First-principles data

[r²SCAN+rVV10] Zn2PdCl6 (C2/c, #15): mean Bader effective charge QB of Zn = 1.19 e, mean Bader effective charge QB of Pd = 0.71 e, mean Bader effective charge QB of Cl = -0.52 e
[r2SCAN] ScRh2In (Fm-3m): 5p-projected electron count per In site in the occupied bands = 2.2, occupied In 5p band centre relative to EF = -3.52 eV
[r2SCAN] Sc7Ni2Te2 (Imm2): NN Sc–Ni separation = 2.59 Å, NN Sc–Te separation = 2.94 Å
[HSE06] Dy4Zr3O12 (P-1, #2) (remark: 4f levels left out): calculated smallest valence-to-conduction band separation at the same k-point = 5.96 eV
[r²SCAN+rVV10] C24H16N8O12 (P-1): average atomic basin volume of carbon from Bader analysis = 9.4 Å3, average atomic basin volume of hydrogen from Bader analysis = 5.2 Å3, average atomic basin volume of oxygen from Bader analysis = 16.8 Å3, average atomic basin volume of nitrogen from Bader analysis = 10.1 Å3
[r2SCAN] Zr3AuAl3 (Cmcm, #63): E_form = -0.54 eV atom⁻¹
[r2SCAN] Ba4Au9Al13 (P-6m2): partial DOS of Ba 5d states at EF per eV and Ba atom = 0.54, partial DOS of Au 5d states at EF per eV and Au atom = 0.087, partial DOS of Al 3p states at EF per eV and Al atom = 0.41
[r2SCAN] Na6CoS4 (P63mc): dE_g/dP = -11.7 meV/GPa, calculated change in band gap per unit volumetric strain = 0.40 eV, calculated direct-gap volume deformation potential aV = 0.40 eV, fractional change in magnetic moment per fractional change in volume = 0.02, modulus of hydrostatic compression = 34.5 GPa
[r²SCAN+rVV10] Na3LaY2Se6 (C2/m): atomic volume = 26.1 Å^3/atom
[r²SCAN+U] spinel zinc cobaltite: EFG Vzz (Zn) = 0.00 ×10²¹ V/m², EFG Vzz (Co) = -0.29 ×10²¹ V/m², asymmetry parameter η of the Co EFG tensor = 0.00, absolute value of the nuclear quadrupole coupling constant of cobalt = 2.97 MHz, highest nuclear quadrupole resonance frequency of cobalt = 0.636 MHz, EFG Vzz (O) = 0.183 ×10²¹ V/m²
[r²SCAN+U] NaZnVCl6 (P-31c, #163): ΔE_hull = 22 meV atom⁻¹, theoretical density = 2.82 g/cc
[r²SCAN+rVV10] C11H9FN2O2 (P-1): average atomic basin volume of carbon from Bader analysis = 9.4 Å3, average atomic basin volume of hydrogen from Bader analysis = 5.7 Å3, average atomic basin volume of oxygen from Bader analysis = 17.4 Å3, average atomic basin volume of nitrogen from Bader analysis = 12.0 Å3, average atomic basin volume of fluorine from Bader analysis = 15.7 Å3
[r2SCAN] Ti3In2Al (P4/mmm, #123): 3p-projected electron count per Al site in the occupied bands = 2.4, occupied Al 3p band centre relative to EF = -2.89 eV
[r2SCAN] Sr3Ag3Au (C2/m): partial DOS of Sr 4d states at EF per eV and Sr atom = 0.67, partial DOS of Ag 4d states at EF per eV and Ag atom = 0.030, partial DOS of Au 5d states at EF per eV and Au atom = 0.048
[r2SCAN] Sc3RhGa3Sn2 (P-62m, #189): partial DOS of Sc 3d states at EF per eV and Sc atom = 0.54, partial DOS of Rh 4d states at EF per eV and Rh atom = 0.19, partial DOS of Ga 4s states at EF per eV and Ga atom = 0.017, partial DOS of Ga 4p states at EF per eV and Ga atom = 0.11, partial DOS of Sn 5s states at EF per eV and Sn atom = 0.008, partial DOS of Sn 5p states at EF per eV and Sn atom = 0.082
[r2SCAN] Nb2NiB3 (Fmmm, #69): mean Bader effective charge QB of Nb = 1.52 e, mean Bader effective charge QB of Ni = -0.86 e, mean Bader effective charge QB of B = -0.72 e